Relaxed structures from a DFT study of Sn on Ir's site at the 1/2⟨110⟩ 60° dislocation in Ir (Fm-3m)

They can include metastable forms and reference structures, such as a clean host or a free molecule. Learned potentials proposed many of the starting structures, and made any amorphous part.

The defect in the dipole's cell (Ir629Sn), relaxed in PBEsol with the first 429 atoms held:
630
Lattice="41.2196 0 -0.6772 1.2199 26.5685 0.7014 0 0 8.1259" pbc="T T T"
Ir 29.19 1.041 -0.292
Ir 24.336 1.26 -0.314
Ir 26.027 3.374 -0.24
Ir 27.737 5.492 -0.171
Ir 22.82 5.698 -0.175
Ir 24.94 7.872 -0.109
Ir 20.484 8.04 -0.073
Ir 26.536 10.019 -0.053
Ir 41.806 18.627 -0.056
Ir 16.011 7.983 0.024
Ir 21.998 10.23 -0.01
Ir 28.119 12.183 -0.007
Ir 23.564 12.403 0.025
Ir 29.71 14.351 0.036
Ir 17.475 10.246 0.074
Ir 19.005 12.484 0.07
Ir 25.146 14.57 0.064
Ir 15.953 14.682 0.139
Ir 20.551 14.695 0.09
Ir 31.289 16.51 0.081
Ir 26.728 16.74 0.107
Ir 22.118 16.889 0.12
Ir 37.31 18.581 0.092
Ir 32.864 18.65 0.14
Ir 12.946 10.178 0.213
Ir 14.444 12.432 0.158
Ir 11.351 14.57 0.23
Ir 28.342 18.902 0.157
Ir 23.715 19.074 0.159
Ir 35.217 20.875 0.216
Ir 30.177 21.048 0.21
Ir 25.382 21.24 0.206
Ir 11.497 7.925 0.259
Ir 9.859 12.287 0.304
Ir 40.238 20.882 0.269
Ir 36.831 23.016 0.337
Ir 31.897 23.159 0.285
Ir 27.056 23.379 0.269
Ir 28.732 25.497 0.338
Ir 23.893 25.694 0.313
Ir 8.376 9.992 0.387
Ir 6.76 14.384 0.36
Ir 3.665 16.476 0.445
Ir 33.594 25.281 0.363
Ir 41.779 23.073 0.463
Ir 7.292 1.122 0.678
Ir 8.803 3.365 0.669
Ir 10.305 5.602 0.677
Ir 12.145 1.304 0.775
Ir 17.028 1.386 0.948
Ir 13.699 3.519 0.879
Ir 21.9 1.357 1.022
Ir 18.641 3.585 1.041
Ir 26.766 1.15 1.052
Ir 28.447 3.265 1.122
Ir 23.597 3.489 1.104
Ir 15.245 5.711 1.092
Ir 25.317 5.599 1.183
Ir 20.22 5.746 1.175
Ir 27.206 7.746 1.238
Ir 18.258 8.008 1.315
Ir 22.705 7.995 1.259
Ir 24.265 10.141 1.319
Ir 3.972 20.985 1.343
Ir 19.733 10.259 1.379
Ir 25.842 12.299 1.363
Ir 21.284 12.469 1.398
Ir 27.432 14.466 1.405
Ir 22.851 14.649 1.43
Ir 39.549 18.618 1.397
Ir 5.482 23.209 1.39
Ir 6.988 25.452 1.382
Ir 13.752 7.978 1.495
Ir 15.216 10.219 1.49
Ir 16.726 12.467 1.462
Ir 13.652 14.636 1.533
Ir 18.251 14.704 1.465
Ir 29.015 16.632 1.451
Ir 24.428 16.827 1.468
Ir 15.171 16.891 1.512
Ir 19.802 16.921 1.481
Ir 35.088 18.574 1.476
Ir 30.62 18.785 1.506
Ir 12.038 19.034 1.535
Ir 26.037 19 1.513
Ir 16.707 19.131 1.51
Ir 21.382 19.122 1.511
Ir 8.789 21.141 1.481
Ir 13.537 21.285 1.504
Ir 18.272 21.353 1.531
Ir 10.291 23.387 1.456
Ir 15.081 23.522 1.514
Ir 11.82 25.629 1.454
Ir 12.154 12.372 1.579
Ir 9.054 14.484 1.645
Ir 10.546 16.768 1.584
Ir 7.398 18.868 1.626
Ir 32.638 20.94 1.566
Ir 37.769 20.859 1.583
Ir 27.77 21.151 1.564
Ir 23.007 21.306 1.554
Ir 29.471 23.274 1.63
Ir 24.653 23.467 1.613
Ir 19.867 23.557 1.579
Ir 16.652 25.742 1.564
Ir 21.483 25.749 1.647
Ir 9.222 7.81 1.74
Ir 10.664 10.097 1.656
Ir 7.565 12.187 1.735
Ir 5.95 16.577 1.71
Ir 39.316 23.04 1.737
Ir 34.341 23.053 1.656
Ir 31.159 25.386 1.703
Ir 26.309 25.604 1.682
Ir 2.84 18.652 1.851
Ir 9.719 1.218 2.072
Ir 11.224 3.461 2.081
Ir 14.583 1.353 2.225
Ir 19.468 1.397 2.347
Ir 16.165 3.555 2.34
Ir 12.782 5.647 2.277
Ir 29.19 1.041 2.416
Ir 24.336 1.26 2.395
Ir 21.138 3.581 2.435
Ir 1.477 20.935 2.418
Ir 26.027 3.374 2.469
Ir 27.737 5.492 2.538
Ir 17.706 5.741 2.507
Ir 22.82 5.698 2.534
Ir 24.94 7.872 2.6
Ir 20.484 8.04 2.636
Ir 16.011 7.983 2.732
Ir 26.536 10.019 2.656
Ir 21.998 10.23 2.698
Ir 28.119 12.183 2.702
Ir 23.564 12.403 2.733
Ir 29.71 14.351 2.745
Ir 41.806 18.627 2.653
Ir 3.046 23.114 2.665
Ir 17.475 10.246 2.783
Ir 19.005 12.484 2.778
Ir 25.146 14.57 2.772
Ir 15.953 14.682 2.848
Ir 20.551 14.695 2.799
Ir 31.289 16.51 2.79
Ir 26.728 16.74 2.816
Ir 17.486 16.921 2.847
Ir 22.118 16.889 2.828
Ir 37.31 18.581 2.8
Ir 32.864 18.65 2.849
Ir 6.395 21.055 2.807
Ir 11.166 21.22 2.848
Ir 7.888 23.301 2.78
Ir 12.688 23.464 2.837
Ir 9.407 25.544 2.772
Ir 12.946 10.178 2.922
Ir 14.444 12.432 2.867
Ir 11.351 14.57 2.938
Ir 12.857 16.839 2.896
Ir 28.342 18.902 2.866
Ir 9.711 18.96 2.923
Ir 14.371 19.093 2.871
Ir 19.045 19.142 2.863
Ir 23.715 19.074 2.867
Ir 35.217 20.875 2.925
Ir 30.177 21.048 2.919
Ir 25.382 21.24 2.915
Ir 15.905 21.333 2.87
Ir 20.639 21.343 2.898
Ir 17.475 23.554 2.904
Ir 14.233 25.7 2.857
Ir 11.497 7.925 2.968
Ir 9.859 12.287 3.013
Ir 8.244 16.68 2.993
Ir 40.238 20.882 2.977
Ir 36.831 23.016 3.045
Ir 31.897 23.159 2.993
Ir 27.056 23.379 2.977
Ir 22.258 23.529 2.953
Ir 28.732 25.497 3.046
Ir 23.893 25.694 3.022
Ir 19.07 25.762 2.969
Ir 8.376 9.992 3.096
Ir 6.76 14.384 3.069
Ir 5.106 18.754 3.079
Ir 33.594 25.281 3.072
Ir 3.665 16.476 3.154
Ir 41.779 23.073 3.171
Ir 7.292 1.122 3.386
Ir 8.803 3.365 3.377
Ir 10.305 5.602 3.386
Ir 12.145 1.304 3.484
Ir 13.699 3.519 3.587
Ir 17.028 1.386 3.657
Ir 21.9 1.357 3.731
Ir 18.641 3.585 3.749
Ir 26.766 1.15 3.761
Ir 28.447 3.265 3.831
Ir 23.597 3.489 3.813
Ir 15.245 5.711 3.801
Ir 25.317 5.599 3.892
Ir 20.22 5.746 3.883
Ir 27.206 7.746 3.947
Ir 18.258 8.008 4.023
Ir 22.705 7.995 3.968
Ir 24.265 10.141 4.028
Ir 19.733 10.259 4.088
Ir 25.842 12.299 4.071
Ir 21.284 12.469 4.106
Ir 27.432 14.466 4.114
Ir 22.851 14.649 4.139
Ir 39.549 18.618 4.106
Ir 3.972 20.985 4.051
Ir 5.482 23.209 4.098
Ir 6.988 25.452 4.091
Ir 13.752 7.978 4.203
Ir 15.216 10.219 4.199
Ir 16.726 12.467 4.17
Ir 13.652 14.636 4.241
Ir 18.251 14.704 4.174
Ir 29.015 16.632 4.16
Ir 24.428 16.827 4.177
Ir 15.171 16.891 4.221
Ir 19.802 16.921 4.19
Ir 35.088 18.574 4.184
Ir 30.62 18.785 4.215
Ir 12.038 19.034 4.244
Ir 26.037 19 4.222
Ir 16.707 19.132 4.218
Ir 21.382 19.122 4.219
Ir 8.789 21.141 4.19
Ir 13.537 21.285 4.213
Ir 18.272 21.353 4.239
Ir 10.291 23.387 4.164
Ir 15.081 23.522 4.222
Ir 11.82 25.629 4.163
Ir 12.154 12.372 4.288
Ir 10.546 16.768 4.292
Ir 7.398 18.868 4.335
Ir 32.638 20.94 4.275
Ir 37.769 20.859 4.292
Ir 27.77 21.151 4.273
Ir 23.007 21.306 4.263
Ir 29.471 23.274 4.339
Ir 24.653 23.467 4.322
Ir 19.867 23.557 4.287
Ir 16.652 25.742 4.273
Ir 9.222 7.81 4.449
Ir 10.664 10.097 4.365
Ir 7.565 12.187 4.444
Ir 9.054 14.484 4.353
Ir 5.95 16.577 4.419
Ir 39.316 23.04 4.446
Ir 34.341 23.053 4.365
Ir 31.159 25.386 4.411
Ir 26.309 25.604 4.39
Ir 21.483 25.749 4.355
Ir 2.84 18.652 4.56
Ir 9.719 1.218 4.78
Ir 11.224 3.461 4.79
Ir 14.583 1.353 4.933
Ir 16.165 3.555 5.048
Ir 12.782 5.647 4.985
Ir 29.19 1.041 5.125
Ir 24.336 1.26 5.103
Ir 19.468 1.397 5.056
Ir 21.138 3.581 5.144
Ir 1.477 20.935 5.127
Ir 26.027 3.374 5.178
Ir 27.737 5.492 5.246
Ir 17.706 5.741 5.216
Ir 22.82 5.698 5.243
Ir 24.94 7.872 5.308
Ir 20.484 8.04 5.344
Ir 16.011 7.983 5.441
Ir 26.536 10.019 5.365
Ir 21.998 10.23 5.407
Ir 28.119 12.183 5.411
Ir 23.564 12.403 5.442
Ir 41.806 18.627 5.361
Ir 3.046 23.114 5.374
Ir 17.475 10.246 5.492
Ir 19.005 12.484 5.487
Ir 29.71 14.351 5.454
Ir 25.146 14.57 5.481
Ir 20.551 14.695 5.508
Ir 31.289 16.51 5.499
Ir 26.728 16.74 5.525
Ir 22.118 16.889 5.537
Ir 37.31 18.581 5.509
Ir 6.395 21.055 5.516
Ir 7.888 23.301 5.489
Ir 12.688 23.464 5.546
Ir 9.407 25.544 5.481
Ir 12.946 10.178 5.63
Ir 14.444 12.432 5.576
Ir 11.351 14.57 5.647
Ir 15.953 14.682 5.556
Ir 12.857 16.839 5.605
Ir 17.486 16.921 5.556
Ir 32.864 18.65 5.557
Ir 28.342 18.902 5.574
Ir 9.711 18.96 5.631
Ir 14.371 19.093 5.58
Ir 19.045 19.142 5.572
Ir 23.715 19.074 5.576
Ir 35.217 20.875 5.634
Ir 30.177 21.048 5.628
Ir 11.166 21.22 5.557
Ir 25.382 21.24 5.623
Ir 15.905 21.333 5.579
Ir 20.639 21.343 5.607
Ir 17.475 23.554 5.613
Ir 14.233 25.7 5.565
Ir 11.497 7.925 5.676
Ir 9.859 12.287 5.722
Ir 8.244 16.68 5.702
Ir 40.238 20.882 5.686
Ir 31.897 23.159 5.702
Ir 27.056 23.379 5.686
Ir 22.258 23.529 5.662
Ir 23.893 25.694 5.73
Ir 19.07 25.762 5.678
Ir 8.376 9.992 5.804
Ir 6.76 14.384 5.778
Ir 5.106 18.754 5.788
Ir 36.831 23.016 5.754
Ir 33.594 25.281 5.78
Ir 28.732 25.497 5.755
Ir 3.665 16.476 5.862
Ir 41.779 23.073 5.88
Ir 7.292 1.122 6.095
Ir 8.803 3.365 6.086
Ir 10.305 5.602 6.094
Ir 12.145 1.304 6.192
Ir 13.699 3.519 6.296
Ir 17.028 1.386 6.366
Ir 21.9 1.357 6.439
Ir 26.766 1.15 6.47
Ir 28.447 3.265 6.539
Ir 23.597 3.489 6.521
Ir 18.641 3.585 6.458
Ir 15.245 5.711 6.509
Ir 25.317 5.599 6.6
Ir 20.22 5.746 6.592
Ir 27.206 7.746 6.655
Ir 18.258 8.008 6.732
Ir 22.705 7.995 6.677
Ir 24.265 10.141 6.737
Ir 19.733 10.259 6.796
Ir 25.842 12.299 6.78
Ir 21.284 12.469 6.815
Ir 27.432 14.466 6.823
Ir 22.851 14.649 6.848
Ir 39.549 18.618 6.814
Ir 3.972 20.985 6.76
Ir 5.482 23.209 6.807
Ir 6.988 25.452 6.799
Ir 13.752 7.978 6.912
Ir 15.216 10.219 6.908
Ir 16.726 12.467 6.879
Ir 18.251 14.704 6.882
Ir 29.015 16.632 6.869
Ir 24.428 16.827 6.886
Ir 15.171 16.891 6.929
Ir 19.802 16.921 6.899
Ir 35.088 18.574 6.893
Ir 30.62 18.785 6.923
Ir 26.037 19 6.931
Ir 16.707 19.132 6.927
Ir 21.382 19.122 6.928
Ir 8.789 21.141 6.899
Ir 13.537 21.285 6.922
Ir 18.272 21.353 6.948
Ir 10.291 23.387 6.873
Ir 15.081 23.522 6.931
Ir 11.82 25.629 6.871
Ir 12.154 12.372 6.997
Ir 13.652 14.636 6.95
Ir 10.546 16.768 7.001
Ir 7.398 18.868 7.043
Ir 12.038 19.034 6.952
Ir 32.638 20.94 6.983
Ir 37.769 20.859 7.001
Ir 27.77 21.151 6.981
Ir 23.007 21.306 6.971
Ir 29.471 23.274 7.048
Ir 24.653 23.467 7.03
Ir 19.867 23.557 6.996
Ir 16.652 25.742 6.982
Ir 10.664 10.097 7.074
Ir 9.054 14.484 7.062
Ir 5.95 16.577 7.128
Ir 34.341 23.053 7.074
Ir 31.159 25.386 7.12
Ir 26.309 25.604 7.099
Ir 21.483 25.749 7.064
Ir 9.222 7.81 7.158
Ir 7.565 12.187 7.153
Ir 39.316 23.04 7.155
Ir 2.84 18.652 7.269
Ir 9.719 1.218 7.489
Ir 11.224 3.461 7.498
Ir 14.583 1.353 7.642
Ir 12.782 5.647 7.694
Ir 19.468 1.397 7.765
Ir 16.165 3.555 7.757
Ir 1.477 20.935 7.836
Ir 21.138 3.581 7.852
Ir 17.706 5.741 7.925
Ir 3.046 23.114 8.083
Ir 6.395 21.055 8.225
Ir 7.888 23.301 8.198
Ir 9.407 25.544 8.19
Ir 12.857 16.839 8.313
Ir 17.486 16.921 8.265
Ir 9.711 18.96 8.34
Ir 14.371 19.093 8.289
Ir 19.045 19.142 8.28
Ir 11.166 21.22 8.266
Ir 15.905 21.333 8.287
Ir 20.639 21.343 8.316
Ir 12.688 23.464 8.254
Ir 17.475 23.554 8.321
Ir 14.233 25.7 8.274
Ir 8.244 16.68 8.411
Ir 22.258 23.529 8.371
Ir 19.07 25.762 8.387
Ir 5.106 18.754 8.497
Ir 34.02 0.874 -0.261
Ir 38.848 0.85 -0.192
Ir 35.624 3.037 -0.196
Ir 30.852 3.169 -0.223
Ir 32.507 5.322 -0.163
Ir 40.432 3.058 -0.131
Ir 37.212 5.211 -0.144
Ir 34.138 7.5 -0.117
Sn 38.819 7.459 -0.113
Ir 29.499 7.64 -0.119
Ir 35.736 9.693 -0.084
Ir 40.39 9.743 -0.11
Ir 31.112 9.811 -0.072
Ir 37.29 11.912 -0.062
Ir 38.824 14.135 -0.053
Ir 40.341 16.38 -0.073
Ir 32.691 11.985 -0.032
Ir 34.264 14.159 0.004
Ir 35.822 16.356 0.029
Ir 5.271 12.092 0.448
Ir 38.461 25.212 0.425
Ir 2.283 7.55 0.545
Ir 6.924 7.704 0.469
Ir 3.777 9.812 0.503
Ir 2.171 14.209 0.517
Ir 2.465 0.948 0.604
Ir 4 3.189 0.608
Ir 0.76 5.303 0.563
Ir 5.508 5.435 0.586
Ir 0.681 11.972 0.553
Ir 36.43 0.841 1.12
Ir 31.606 0.94 1.074
Ir 33.245 3.095 1.145
Ir 38.033 3.039 1.188
Ir 39.63 5.219 1.247
Ir 34.872 5.271 1.201
Ir 30.128 5.397 1.186
Ir 31.809 7.558 1.234
Ir 36.44 7.47 1.26
Ir 41.201 7.499 1.253
Ir 33.418 9.738 1.277
Ir 38.037 9.727 1.283
Ir 28.817 9.905 1.29
Ir 34.99 11.927 1.309
Ir 39.591 11.922 1.268
Ir 30.4 12.075 1.335
Ir 36.543 14.132 1.335
Ir 41.104 14.166 1.257
Ir 38.083 16.357 1.339
Ir 2.132 25.275 1.272
Ir 31.985 14.241 1.376
Ir 33.557 16.405 1.414
Ir 36.024 25.216 1.743
Ir 6.081 9.895 1.807
Ir 4.467 14.289 1.794
Ir 40.907 25.238 1.844
Ir 0.053 0.877 1.904
Ir 1.604 3.116 1.933
Ir 3.134 5.361 1.928
Ir 4.612 7.619 1.87
Ir 1.468 9.751 1.897
Ir 2.976 12.014 1.862
Ir 1.387 16.413 1.887
Ir 4.876 1.031 1.997
Ir 6.401 3.274 1.99
Ir 7.894 5.522 1.959
Ir 34.018 0.871 2.447
Ir 38.847 0.847 2.516
Ir 35.641 3.054 2.514
Ir 30.851 3.169 2.486
Ir 32.503 5.32 2.546
Ir 40.44 3.047 2.584
Ir 37.249 5.256 2.563
Ir 34.126 7.501 2.598
Ir 38.821 7.47 2.615
Ir 29.499 7.641 2.592
Ir 35.729 9.697 2.629
Ir 40.366 9.699 2.595
Ir 31.109 9.811 2.636
Ir 40.341 16.38 2.635
Ir 37.285 11.923 2.655
Ir 32.691 11.985 2.676
Ir 38.825 14.14 2.656
Ir 34.263 14.161 2.712
Ir 35.822 16.355 2.739
Ir 4.559 25.355 2.693
Ir 38.461 25.211 3.134
Ir 6.924 7.704 3.179
Ir 3.78 9.815 3.212
Ir 5.272 12.092 3.157
Ir 2.173 14.213 3.226
Ir 2.466 0.945 3.312
Ir 3.999 3.189 3.315
Ir 0.766 5.298 3.275
Ir 5.511 5.435 3.295
Ir 2.295 7.55 3.258
Ir 0.672 11.954 3.261
Ir 36.43 0.845 3.828
Ir 31.607 0.942 3.783
Ir 38.035 3.045 3.895
Ir 33.25 3.096 3.852
Ir 34.877 5.274 3.908
Ir 39.618 5.257 3.936
Ir 30.125 5.397 3.895
Ir 36.478 7.471 3.948
Ir 41.165 7.495 3.944
Ir 31.821 7.558 3.944
Ir 33.414 9.744 3.986
Ir 38.047 9.688 3.97
Ir 28.817 9.906 3.999
Ir 34.984 11.929 4.019
Ir 39.591 11.916 3.975
Ir 30.4 12.075 4.043
Ir 36.545 14.12 4.043
Ir 41.105 14.161 3.964
Ir 38.082 16.359 4.048
Ir 2.133 25.274 3.982
Ir 31.985 14.24 4.084
Ir 33.556 16.405 4.123
Ir 6.083 9.894 4.516
Ir 4.467 14.288 4.503
Ir 36.026 25.217 4.452
Ir 0.047 0.888 4.612
Ir 1.611 3.115 4.643
Ir 3.139 5.356 4.637
Ir 4.6 7.618 4.581
Ir 1.463 9.748 4.604
Ir 2.972 12.012 4.569
Ir 1.386 16.412 4.596
Ir 40.91 25.236 4.552
Ir 4.877 1.031 4.706
Ir 6.401 3.273 4.699
Ir 7.894 5.521 4.668
Ir 38.846 0.847 5.225
Ir 34.018 0.872 5.155
Ir 35.641 3.054 5.224
Ir 30.852 3.169 5.195
Ir 40.439 3.047 5.28
Ir 32.502 5.32 5.254
Ir 37.248 5.256 5.278
Ir 34.127 7.5 5.295
Ir 38.823 7.466 5.282
Ir 29.499 7.64 5.297
Ir 35.73 9.697 5.33
Ir 40.365 9.699 5.311
Ir 31.109 9.811 5.346
Ir 40.341 16.38 5.343
Ir 37.287 11.923 5.35
Ir 32.69 11.985 5.387
Ir 38.825 14.141 5.364
Ir 34.264 14.161 5.422
Ir 35.822 16.355 5.444
Ir 4.56 25.355 5.402
Ir 38.462 25.211 5.842
Ir 6.924 7.704 5.885
Ir 3.779 9.815 5.92
Ir 5.271 12.092 5.865
Ir 2.173 14.213 5.933
Ir 2.467 0.945 6.022
Ir 3.999 3.189 6.025
Ir 0.767 5.298 5.976
Ir 5.511 5.435 6.004
Ir 2.295 7.55 5.955
Ir 0.672 11.955 5.972
Ir 36.43 0.841 6.534
Ir 31.605 0.941 6.492
Ir 38.032 3.04 6.603
Ir 33.245 3.094 6.559
Ir 39.63 5.217 6.623
Ir 34.872 5.27 6.616
Ir 30.128 5.397 6.604
Ir 36.441 7.467 6.638
Ir 41.202 7.498 6.633
Ir 31.809 7.558 6.654
Ir 33.418 9.738 6.695
Ir 38.04 9.723 6.664
Ir 28.817 9.905 6.707
Ir 34.99 11.927 6.727
Ir 39.591 11.922 6.682
Ir 41.104 14.167 6.671
Ir 2.132 25.274 6.688
Ir 30.4 12.074 6.752
Ir 36.543 14.132 6.754
Ir 31.986 14.24 6.793
Ir 33.557 16.405 6.832
Ir 38.083 16.357 6.756
Ir 6.081 9.895 7.224
Ir 4.467 14.289 7.212
Ir 36.024 25.216 7.16
Ir 0.053 0.878 7.323
Ir 3.134 5.362 7.345
Ir 4.612 7.619 7.29
Ir 1.468 9.751 7.312
Ir 2.975 12.014 7.276
Ir 1.387 16.413 7.304
Ir 40.907 25.238 7.261
Ir 4.876 1.031 7.414
Ir 1.604 3.116 7.351
Ir 6.4 3.274 7.407
Ir 7.894 5.521 7.376
Ir 4.56 25.355 8.111
